Relaxed structures from a DFT study of interstitial Ta in HfO2 (P21/c)

They can include metastable forms and reference structures, such as a clean host or a free molecule. Learned potentials proposed many of the starting structures, and made any amorphous part.

A periodic cell (Hf48O96Ta, net moment 1 μB), relaxed in r2SCAN:
145
Lattice="-4.2421 10.3633 -5.2226 4.2421 10.3633 5.2226 11.0983 -5.1817 -5.2226" pbc="T T T"
Hf 7.741 7.549 -8.935
O 6.167 6.422 -7.962
O 6.69 3.936 -7.735
O 6.675 9.066 -7.729
O 8.474 1.712 -7.052
O 3.361 6.918 -6.984
O 8.494 6.89 -7.042
Hf 5.112 2.833 -6.755
Hf -0.039 7.982 -6.717
Hf 5.101 7.974 -6.735
Hf 7.288 0.218 -6.308
Hf 2.186 5.399 -6.273
Hf 7.372 5.387 -6.282
Hf 2.2 10.578 -6.297
Hf 7.282 10.56 -6.304
O 8.988 -0.921 -6.02
O 3.932 4.331 -6.036
O 9.136 4.309 -5.984
O -1.195 9.511 -6.04
O 3.925 9.5 -6.034
O 9.002 9.483 -6.037
O 10.824 -3.855 -5.368
O 10.85 6.541 -5.354
O 10.837 11.715 -5.35
O 5.747 1.365 -5.338
O 10.847 1.382 -5.336
O 0.615 6.525 -5.297
O 5.769 6.504 -5.344
O 0.62 11.689 -5.333
O 5.733 11.703 -5.328
O 6.265 3.857 -5.12
O 1.106 9.032 -5.077
O 6.226 9.021 -5.118
O 8.068 0.879 -4.427
O 2.934 6.034 -4.38
O 8.084 6.077 -4.405
O -2.204 11.205 -4.421
O 2.933 11.219 -4.408
O 8.034 11.237 -4.416
Hf 9.766 15.362 -4.154
Hf 9.75 -0.255 -4.134
Hf 4.683 4.976 -4.141
Hf 9.88 5.036 -4.054
Hf -0.468 10.148 -4.132
Hf 4.657 10.144 -4.133
Hf 9.748 10.158 -4.139
Hf 4.598 15.338 -4.058
Hf 11.985 2.235 -3.687
Hf 6.914 2.397 -3.702
Hf 1.755 7.549 -3.679
Hf 6.89 7.559 -3.694
Hf 11.874 7.565 -3.687
Hf 1.752 12.727 -3.709
Hf 6.871 12.741 -3.69
Hf 11.955 12.745 -3.73
O -1.612 13.774 -3.452
O 8.603 13.845 -3.458
O 8.575 -1.715 -3.391
O 3.526 3.455 -3.433
O 8.644 3.462 -3.405
O -1.642 8.626 -3.439
O 3.481 8.623 -3.433
O 8.57 8.679 -3.402
O 3.473 13.801 -3.415
Ta 12.739 4.947 -3.021
O 10.383 1.18 -2.701
O 5.326 1.265 -2.726
O 0.177 6.421 -2.715
O 5.294 6.444 -2.735
O 0.199 11.603 -2.728
O 5.307 11.633 -2.736
O 10.401 11.639 -2.738
O 10.177 6.514 -2.559
O 5.285 16.791 -2.645
O 5.783 -1.253 -2.463
O 0.668 3.921 -2.495
O 5.827 3.942 -2.51
O 5.789 9.132 -2.531
O 10.882 9.133 -2.494
O 0.685 14.273 -2.512
O 5.782 14.292 -2.459
O 10.944 3.849 -2.415
O 0.662 9.092 -2.444
O 12.728 6.764 -1.892
O 2.535 1.74 -1.786
O 7.604 1.737 -1.787
O 12.734 1.694 -1.798
O 2.485 6.924 -1.769
O 2.514 12.09 -1.834
O 7.626 12.127 -1.806
O 2.491 17.274 -1.782
O 7.533 6.99 -1.735
Hf -0.899 2.806 -1.562
Hf -0.932 7.958 -1.555
Hf 4.253 2.806 -1.532
Hf 9.312 2.809 -1.512
Hf 4.237 7.983 -1.534
Hf 9.299 8.032 -1.472
Hf -0.897 13.181 -1.535
Hf 4.223 13.173 -1.515
Hf 1.33 0.231 -1.119
Hf 1.335 5.38 -1.096
Hf 6.437 5.408 -1.087
Hf 1.361 10.6 -1.112
Hf 6.465 10.593 -1.127
Hf 1.315 15.751 -1.089
O 13.174 4.325 -0.936
Hf 11.322 5.429 -0.886
O 3.118 9.548 -0.858
O 3.069 4.323 -0.849
O 8.172 4.357 -0.797
O 8.191 9.598 -0.814
O 3.04 14.677 -0.808
O 4.84 6.498 -0.111
O 4.942 11.726 -0.149
O 9.845 6.612 0.04
O 5.479 8.973 0.042
O 0.22 3.836 0.091
O 5.367 3.831 0.096
O 10.483 9.066 0.143
O 0.206 14.238 0.086
O 5.345 14.227 0.136
O 0.193 19.406 0.07
O 10.406 3.855 0.19
O 0.51 9.172 0.347
O 2.249 11.428 0.709
O 2.016 5.899 0.825
O 12.272 6.094 0.84
O 7.168 11.217 0.832
O 2.042 16.417 0.804
O 7.119 5.997 0.857
Hf 3.978 10.166 0.995
Hf 3.801 4.944 1.073
Hf 8.891 10.17 1.106
Hf 3.752 15.319 1.101
Hf 6.004 7.552 1.521
Hf 6.044 12.766 1.52
Hf 11.07 7.595 1.595
O 2.745 8.383 1.633
O 7.757 8.606 1.785
O 2.552 13.851 1.838
O 4.436 6.408 2.508
O 4.521 11.661 2.476
O 4.988 9.092 2.7
Hf 3.373 7.964 3.656
